Computed values

Formula, System, Functional, Remark, Result
reaction 1/2 [Cu(iPr-amd)]2(g) + 2 Al(CH3)3(g) → CuAl(s) + Al(iPr-amd)(CH3)2(g) + 1/2 CH2CCH2(g) + 5/2 CH4(g), "iPr-amd: N,N'-diisopropylacetamidinate", r²SCAN+rVV10//rev-vdW-DF2, "this method missed its lab check, putting depositions too far uphill", "ZPE-uncorrected reaction energy (electronic energies only) -3.01 eV; reaction free energy ΔG(T = 200 °C, p_i = 1 bar for each gas) -3.51 eV; reaction free energy ΔG(T = 300 °C, p_i = 1 bar for each gas) -3.62 eV; reaction free energy ΔG(T = 400 °C, p_i = 1 bar for each gas) -3.72 eV"
amorphous In-Ga oxide (In:Ga = 2:1), "O atom (bonded to 3 In and 1 Ga at 2.00 to 2.17 Å), defect-free, quenched sample 5", r²SCAN, "such values missed their lab check; a learned potential made the glass; the sign means little, as η is near 1", electric quadrupole coupling constant C_Q of the O-17 nucleus 2.16 MHz; η_Q 0.91
single Zn atom adsorbed at a close-packed step of Mo(110), -, r²SCAN+rVV10, this method missed its lab check on barriers; the slab's magnetism may be an artefact, "activation energy for adatom hopping on the upper terrace 0.265 eV; E_d for hopping along the lower side of the step edge 0.372 eV; step-edge crossing barrier for a downward hop, referenced to the adatom at the upper edge 0.511 eV; Ehrlich–Schwöbel barrier via hopping (saddle-point energy at the step minus that on the terrace) 0.337 eV"
bare wurtzite ZnO(10-10), "ordered monolayer of the phosphonic acid C11H25O3P (R-PO(OH)2 → RPO3H* + H*, R = undecyl, H* on a surface anion), 2.98 molecules per nm², 1 per cell", rev-vdW-DF2, not checked against measurements, grafting energy per molecule from the vapour onto the ungrafted surface (favourable when negative) -3.96 eV; SAM formation energy per area vs the unfunctionalized surface and gas-phase precursor (favorable when negative) -11.8 eV/nm²